| Compound | Case | Functional | Remark | Vertical defect level above the valence band edge of amorphous InGaZn$_4$O$_7$, charge state +3 to +4 [eV] | Reorganisation energy released in charge state +4 after vertical charge transition from +3 [eV] | ΔQ = (Σ m$_i$ ΔR_i²)^½ between charge states +4 and +3 [amu^½ Å] |
|---|---|---|---|---|---|---|
| C_i near the a-HfO$_2$/a-InGaZn$_4$O$_7$ interface | 4.5 Å into the amorphous InGaZn4O7 from interface 2, bonded to 3 O at charge +4, bonded to 1 Ga + 2 O at charge +2 | HSE06 | one site in one model; one charge is only metastable; the glass itself may hold the carrier; includes a wider rearrangement of the stack; the defect moves or rebonds away from this site; not converged with the cell's size; this method missed its lab check; includes rebonding | 0.86 | 1.77 | 11.6 |